Simulation summary

amorphous gallium-zinc oxide (2:1 Ga:Zn), O atom (neighbours Ga at 1.85 Å (which has 4 O), Ga at 1.91 Å (5 O), Ga at 2.00 Å (4 O); 2.62 Å from the defect) at interstitial H (charge -1; as H on metal; nearest metals Ga at 1.6 Å, Ga at 2.5 Å, Ga at 2.9 Å, Ga at 3.0 Å and Ga at 3.2 Å) by r2SCAN (remark: not checked against measurements; a learned potential made the glass; usually not the lowest form at this charge; without the cell's charged background, about 0.2 eV higher per unit of positive charge; with the core hole its sign may differ) => initial-state O 1s core-level shift (CLS) from the mean O binding energy in the defect-free film 0.06 eV, O 1s BE shift (initial state only, same atom, defective minus pristine) -0.74 eV
amorphous In-Ga-Zn-O (In:Ga:Zn = 1:2:1), O atom (bonded to 2 In and 2 Zn; 3.71 Å from the defect) at interstitial H (charge +1; as a hydroxyl; nearest metals Ga at 2.4 Å, Ga at 2.8 Å, Ga at 2.8 Å, Zn at 2.8 Å and Ga at 2.9 Å) by r2SCAN (remark: not checked against measurements; a learned potential made the glass; includes a lasting rearrangement of the glass; without the cell's charged background, about 0.2 eV higher per unit of positive charge; with the core hole its sign may differ) => initial-state O 1s core-level shift (CLS) from the mean O binding energy in the defect-free film -0.20 eV, O 1s BE shift (initial state only, same atom, defective minus pristine) -0.01 eV
amorphous In-Ga-Zn-O (In:Ga:Zn = 3:2:1), O atom (bonded to 1 In, 1 Ga and 1 Zn; 2.97 Å from the defect) at an O vacancy (charge 0; the missing O was bonded to 2 In, 1 Ga and 1 Zn; nearest metals Zn at 1.5 Å, Ga at 1.7 Å, In at 2.2 Å, In at 2.7 Å and In at 3.2 Å) by r2SCAN (remark: not checked against measurements; a learned potential made the glass; with the core hole its sign may differ) => initial-state O 1s core-level shift (CLS) from the mean O binding energy in the defect-free film 0.25 eV, O 1s BE shift (initial state only, same atom, defective minus pristine) -0.05 eV
amorphous Ga2O3, O atom (bonded to 3 Ga; 3.86 Å from the defect) at an O vacancy holding two H (charge 0; as two H on metals; the missing O was bonded to 3 Ga; nearest metals Ga at 1.7 Å, Ga at 2.1 Å, Ga at 2.9 Å, Ga at 3.2 Å and Ga at 3.5 Å) by r2SCAN (remark: not checked against measurements; a learned potential made the glass; with the core hole its sign may differ) => initial-state O 1s core-level shift (CLS) from the mean O binding energy in the defect-free film 0.21 eV, O 1s BE shift (initial state only, same atom, defective minus pristine) -0.27 eV
amorphous In-Ga-Zn oxide (In:Ga:Zn = 1:4:1), O atom (bonded to 2 Ga and 1 Zn; 3.12 Å from the defect) at an O vacancy (charge +2; the missing O was bonded to 1 Ga and 2 Zn; nearest metals Ga at 2.2 Å, Zn at 2.4 Å, Zn at 2.6 Å, Ga at 3.2 Å and Ga at 3.5 Å) by r2SCAN (remark: not checked against measurements; a learned potential made the glass; includes a lasting rearrangement of the glass; without the cell's charged background, about 0.2 eV higher per unit of positive charge; with the core hole its sign may differ) => initial-state O 1s core-level shift (CLS) from the mean O binding energy in the defect-free film 0.08 eV, O 1s BE shift (initial state only, same atom, defective minus pristine) 0.29 eV
amorphous indium-zinc oxide (1:5 In:Zn), O atom (bonded to 3 In and 1 Zn; 3.41 Å from the defect) at an O vacancy (charge +2; the missing O was bonded to 1 In and 3 Zn; nearest metals Zn at 2.4 Å, Zn at 2.5 Å, Zn at 2.7 Å, Zn at 3.1 Å and In at 3.1 Å) by r2SCAN (remark: not checked against measurements; a learned potential made the glass; includes a lasting rearrangement of the glass; without the cell's charged background, about 0.2 eV higher per unit of positive charge; with the core hole its sign may differ) => initial-state O 1s core-level shift (CLS) from the mean O binding energy in the defect-free film 0.08 eV, O 1s BE shift (initial state only, same atom, defective minus pristine) 0.19 eV
amorphous indium-gallium oxide (1:1 In:Ga), O atom (bonded to 3 In; to 4 In without the defect; 2.40 Å from the defect) at an O vacancy holding one H (charge +1; as H on metal; the missing O was bonded to 3 In and 1 Ga; nearest metals In at 2.5 Å, In at 2.5 Å, In at 2.7 Å, Ga at 2.7 Å and In at 3.0 Å) by r2SCAN (remark: not checked against measurements; a learned potential made the glass; includes a lasting rearrangement of the glass; without the cell's charged background, about 0.2 eV higher per unit of positive charge; with the core hole its sign may differ) => initial-state O 1s core-level shift (CLS) from the mean O binding energy in the defect-free film -0.37 eV, O 1s BE shift (initial state only, same atom, defective minus pristine) -0.54 eV
amorphous gallium-zinc oxide (1:5 Ga:Zn), O atom (bonded to 4 Zn; 2.93 Å from the defect) at interstitial H (charge -1; as a hydroxyl; nearest metals Zn at 2.3 Å, Zn at 2.3 Å, Ga at 2.4 Å, Zn at 2.4 Å and Zn at 2.6 Å) by r2SCAN (remark: not checked against measurements; a learned potential made the glass; it may ionize in a larger cell; metals trap two of the electrons, and in HSE06 such forms are almost never as stable as charge +1; without the cell's charged background, about 0.2 eV higher per unit of positive charge; with the core hole its sign may differ) => initial-state O 1s core-level shift (CLS) from the mean O binding energy in the defect-free film 0.03 eV, O 1s BE shift (initial state only, same atom, defective minus pristine) -0.20 eV